DFT results

According to MACE-MPA-0 (machine-learned potential), AuHf₂Si₂ [P4/mbm, tetragonal] has a bulk modulus K of 135 GPa. At the N12 level, neutral antisite lanthanum on the gallium sublattice (La(Ga)) (4-fold site) in Ga₃CuIr₄La₂ [P4̄m2, tetragonal] (30-atom supercell) shows an electronic DOS in a window of about ±0.4 eV centered on the Fermi energy of 0.436 states/eV per atom. According to rev-vdW-DF2, tin-site bismuth (Bi(Sn)) in Sn₂TaHfS₈ [C2/m, monoclinic] (site fraction 1/4) has an electronic DOS in a window of about ±0.4 eV centered on the Fermi energy of 0.310 states/eV per atom. At the r2SCAN+D3(BJ) level, a neutral zinc monovacancy (V(Zn)) (next to 4 Te) in Zn₂Hg₃SeTe₄ [Imm2, orthorhombic] (30-site supercell, all Δμ = 0 relative to the elemental phases) shows a ΔEf of 2.28 eV. At the WC level, VHfGe [P4/nmm, tetragonal] shows an electronic DOS in a window of about ±0.2 eV centered on the Fermi energy of 0.418 states/eV per atom. According to EV93, a sheet of ZrTeS4 [P2/m] (1 layer) has an ionization energy of 5.63 eV. According to HSE06+D3, a sheet of MgVI4 [P2/m] (2 layers) has a total magnetic moment per atom of 0.50 μ_B/atom. At the TM level, indium-site lead (Pb(In)) (12-fold site) in In₆Pt₄Ba [P6̄m2, hexagonal] (site fraction 1/18) (remark: doubtful: it includes the strain energy of another functional's geometry) shows a ΔE_sub of 0.58 eV. According to DFT-r2SCAN, GaInNSb(100) surface [Pmn2₁, orthorhombic] (5.7 Å thick film) has an average nearest-neighbour interatomic distance of 2.128 Å, a film thickness measured between the outermost atomic centers of 4.846 Å and a minimum distance between any two atoms of 1.839 Å. According to DFT-HSE06, AlBaSiF(100) surface [P4/nmm, tetragonal] (12.6 Å thick film) (remark: doubtful: it includes the strain energy of another functional's geometry) has a surface energy γ of 0.68 J m⁻². At the DFT-r2SCAN level, La3Au3AsP2H3 [R3] shows a polycrystalline transverse sound velocity of 2.348 km s⁻¹ and a θD from the mean sound velocity of 295.9 K. According to r2SCAN+rVV10, Co₆BSn₂(111) surface [Fm3̄m, cubic] (12.9 Å thick film) has a vacuum work function of 4.41 eV. At the optB86b-vdW level, Co₂RhNb [P4/mmm, tetragonal] shows an electronic DOS in a window of about ±0.4 eV centered on the Fermi energy of 0.965 states/eV per atom. At the HSE12s level, gallium-site cadmium (Cd(Ga)) (site 1 of 2) in Ga₂In₂ScN₅ [R3m, rhombohedral] (site fraction 1/6) shows a computed largest Eg near the Fermi energy of 0.868 eV, a computed HOMO-LUMO energy gap ΔEHL of 0.378 eV, a net spin magnetization integrated over the cell of 1 μ_B and a largest local spin magnetic moment μ_spin of 0.496 μ_B. According to DFT-PBEsol, neutral antisite palladium on the scandium sublattice (Pd(Sc)) (site 1 of 2) in Pd₁₂NbSc₃ [P4/mmm, tetragonal] (32-site supercell, all Δμ = 0 relative to the elemental phases) has a ΔEf of 3.66 eV. According to PBE0, a neutral oxygen monovacancy (V(O)) (next to 2 Hf and 1 W) in WHfO₅ [C2/m, monoclinic] (28-atom supercell) has a computed largest Eg near the Fermi energy of 1.974 eV and a computed HOMO-LUMO energy gap ΔEHL of 1.945 eV. According to DFT-HSE06, Rb₃TeF [Pm3̄m, cubic] has a computed energy band gap of 2.97 eV. According to DFT-HSE06, AuLaAs(112̄0) surface [P6₃/mmc, hexagonal] (6.6 Å thick film) has an electronic DOS in a window of about ±0.2 eV centered on the Fermi energy of 0.475 states/eV per atom. At the WC level, Hf5NbN6 [R32] shows an electronic DOS in a window of about ±0.4 eV centered on the Fermi energy of 0.289 states/eV per atom. At the r2SCAN+rVV10+SOC level, W₆Ta₆S₁₂SbTe₁₁ [P31m, trigonal] shows an electronic DOS in a window of about ±0.4 eV centered on the Fermi energy of 0.454 states/eV per atom. According to DFT-PBEsol, the (110) surface of Tl2TiCl2Br4 [C2/m] (11.5 Å film) has an ionization energy of 6.52 eV. At the DFT-r2SCAN level, Al₂ZnBa(112̄0) surface [R3̄m, rhombohedral] (6.5 Å thick film) shows a surface energy γ of 0.64 J m⁻². According to DFT-PBEsol, a neutral H interstitial in BaTi2AlO6 [Cm] (30-atom cell, from the pure elements) has a ΔEf of 0.63 eV. According to DFT-r2SCAN, CoRu₄Hf₅(101) surface [P4/mmm, tetragonal] (12.5 Å thick film) has a surface energy γ of 2.80 J m⁻². According to DFT-r2SCAN, GaAl4P2Sb3 [Cm] has a directionally averaged hole effective mass (harmonic mean) of 0.235 mₑ. According to BLYP, rhodium-site silver (Ag(Rh)) (8-fold site) in Zn₄NiRh₃ [P4/mmm, tetragonal] (site fraction 1/12) (remark: doubtful: it includes the strain energy of another functional's geometry) has a ΔE_sub of 0.25 eV. According to DFT-HSE06, a neutral Ta-on-W antisite in TaNbWMo [Cmm2] (36-atom cell, from the pure elements) (remark: doubtful: it includes the strain energy of another functional's geometry) has a ΔEf of -0.03 eV. According to DFT-r2SCAN, neutral antisite scandium on the magnesium sublattice (Sc(Mg)) in Sc₆Mg₃O [R3̄m, rhombohedral] (40-site supercell, all Δμ = 0 relative to the elemental phases) has a ΔEf of -0.12 eV. According to r2SCAN+rVV10, filled β-Mn-type Ni₂Mo₃N (remark: doubtful: the average over energy may be far from the value at the Fermi level itself, and can even change the other way) has an electronic DOS in a window of about ±0.4 eV centered on the Fermi energy of 0.596 states/eV per atom. According to r2SCAN+rVV10, Sn₆Cu₃Co(001) surface [P2₁/c, monoclinic] (13.7 Å thick film) has a vacuum work function of 4.39 eV. At the rMS-RPBEl level, cadmium-site indium (In(Cd)) in CdCaRb₂F₆ [Fm3̄m, cubic] (site fraction 1/4) shows a net spin magnetization integrated over the cell of 1 μ_B and a largest local spin magnetic moment μ_spin of 0.482 μ_B. According to DFT-PBEsol, Th₂Ge(101) surface [I4/mcm, tetragonal] (9.3 Å thick film) has a surface energy γ of 1.44 J m⁻².